Calculated properties

## (11-20) Al2InP3 surface (P3m1, #156), 4.0 Å film
DFT-LDA results
ionization potential: 6.06 eV